formula  system  method  remark  result
amorphous Si$_{3}$N$_{4}$ with 4.3×10¹⁴ cm⁻² NH$_{2}$ and 4.3×10¹⁴ cm⁻² NH  reaction N-H* + HfCl4 → N-HfCl3* + HCl at a full inhibitor layer of benzotriazole (bound by benzotriazole + NH2* → C6H4N3* + NH3; 3.4 per nm²), at a gas pressure of 10 Pa, in a 1.16 nm² simulation cell  transition-state theory on ωB97M-V//r2SCAN+rVV10  not checked against measurements; from a constrained structure, not a true saddle; its edge-sharing tetrahedra may be unusually reactive; one patch of a glass that a learned potential made; the slab has a lower form; with estimated vibrations  log10(net TOF / s⁻¹) at 150 °C, without competing reactions -14.4; log10(net TOF / s⁻¹) at 250 °C, without competing reactions -12.0; log10(net TOF / s⁻¹) at 350 °C, without competing reactions -10.3
dried amorphous SiO2, with strained, exposed Si and 1.4 free OH per nm²  reaction Si3H8 → SiH2(SiH3)* + SiH3* (opening one of the surface's Si-O bonds), 1.45 nm² cell, gas at 10 Pa  transition-state theory on ωB97M-V//r2SCAN+rVV10  r2SCAN+rVV10 missed its lab check on sticking probabilities; one patch of a glass that a learned potential made; the slab has a lower form; with estimated vibrations  log10(net TOF / s⁻¹) at 150 °C, without competing reactions -9.4; log10(net TOF / s⁻¹) at 250 °C, without competing reactions -7.9; log10(net TOF / s⁻¹) at 350 °C, without competing reactions -6.8; log10(net TOF / s⁻¹) at 450 °C, without competing reactions -6.0
amorphous Al$_{2}$O$_{3}$ with 7.2 OH/nm²  reaction [C2H5O]* + Ru(EtCp)2 → EtCp* + [C2H5O]Ru(EtCp) (Ru(EtCp)2 = bis(ethylcyclopentadienyl)ruthenium) at a full inhibitor layer of ethanol (bound by EtOH + OH* → C2H5O* + H2O; 5.4 per nm²), at a gas pressure of 10 Pa, in a 1.11 nm² simulation cell  transition-state theory on HSE06-D3(BJ)//r2SCAN+rVV10  not checked against measurements; from a constrained structure, not a true saddle; one patch of a glass that a learned potential made; the final products' energy is unknown; the slab has a lower form; with estimated vibrations  log10(net TOF / s⁻¹) at 150 °C, without competing reactions -55.2; log10(net TOF / s⁻¹) at 250 °C, without competing reactions -45.1; log10(net TOF / s⁻¹) at 350 °C, without competing reactions -38.3
bare W(110)  reaction Hf(NMe2)4 → Hf(NMe2)3* + NMe2* (Hf(NMe2)4 = tetrakis(dimethylamido)hafnium) at a full inhibitor layer of hexamethyldisilazane (bound by SiMe3(NHSiMe3) → Si2C6H18N* + ½ H2; 2.0 per nm²), 1.48 nm² cell, gas at 10 Pa  transition-state theory on r2SCAN+rVV10  not checked against measurements; from a constrained structure, not a true saddle; the final products' energy is unknown; the inhibitors move aside, over an unknown barrier; with estimated vibrations  log10(net TOF / s⁻¹) at 150 °C, without competing reactions -41.6; log10(net TOF / s⁻¹) at 250 °C, without competing reactions -35.0; log10(net TOF / s⁻¹) at 350 °C, without competing reactions -30.5
bare (100) face of TiN  reaction MoOCl4 → MoOCl3* + Cl* at a full inhibitor layer of butylphosphonic acid (bound by BuPO3H2 → PC4H10O3* + ½ H2; 5.6 per nm²), less one molecule per cell,, at a gas pressure of 10 Pa, in a 1.78 nm² simulation cell  transition-state theory on r2SCAN+rVV10  not checked against measurements; a product has no bond to the surface, and might desorb; each molecule is taken to wait as the bound ion; from a constrained structure, not a true saddle; its electronic state is in doubt; the adsorbed precursor is ionized, so this holds only at about one per cell; the product can fall back, so it assumes a further step that takes 1 s; with estimated vibrations  log10(net TOF / s⁻¹) at 250 °C, without competing reactions 0.0; log10(net TOF / s⁻¹) at 400 °C, without competing reactions -0.4; log10(net TOF / s⁻¹) at 550 °C, without competing reactions -2.0
bare Ru(0001)  reaction Ru(tmm)(CO)3 → Ru(tmm)(CO)2* + CO* (Ru(tmm)(CO)3 = tricarbonyl(trimethylenemethane)ruthenium) at a full inhibitor layer of benzaldehyde (bound by benzaldehyde → C7H5O* + ½ H2; 2.5 per nm²), 1.57 nm² cell, gas at 10 Pa  transition-state theory on rev-vdW-DF2//r2SCAN+rVV10  not checked against measurements; a spectator ligand has slipped on or left its metal; from a constrained structure, not a true saddle; other bonds change too; the inhibitors move aside, over an unknown barrier; the product can fall back, so it assumes a further step that takes 1 s; the top may be a constrained point on the way into the layer; with estimated vibrations  log10(net TOF / s⁻¹) at 150 °C, without competing reactions -25.1; log10(net TOF / s⁻¹) at 250 °C, without competing reactions -20.7; log10(net TOF / s⁻¹) at 350 °C, without competing reactions -19.4
amorphous HfO2 with 6.7 OH per nm²  reaction O-[C5H13O2Si]* + Hf(NEtMe)4 → O-Hf(NEtMe)3* + [C5H13O2Si]NEtMe* (Hf(NEtMe)4 = tetrakis(ethylmethylamido)hafnium) at a full inhibitor layer of trimethoxy(propyl)silane (bound by Si(nPr)(OMe)3 + H* → SiC5H13O2* + CH4O; 2.5 per nm²), less one molecule per cell,, 1.19 nm² cell, gas at 10 Pa  transition-state theory on rev-vdW-DF2//r2SCAN+rVV10  not checked against measurements; a by-product's leaving isn't counted; an unconfirmed saddle; crowded by its periodic images; one patch of a glass that a learned potential made; other bonds change too; the product can fall back, so it assumes a further step that takes 1 s; with estimated vibrations  log10(net TOF / s⁻¹) at 150 °C, without competing reactions -20.7; log10(net TOF / s⁻¹) at 250 °C, without competing reactions -20.6; log10(net TOF / s⁻¹) at 350 °C, without competing reactions -20.6